Calculated properties

Formula  Symmetry  Method  Remark  Alloy formation enthalpy from the P6̄ parent compounds Sc₃RuCoGa₄ and Sc₃RuCoAl₄ [meV atom⁻¹]
Sc3RuCoAl2Ga2  Pm  r2SCAN+rVV10  doubtful: it includes the strain energy of another functional's geometry  -27.33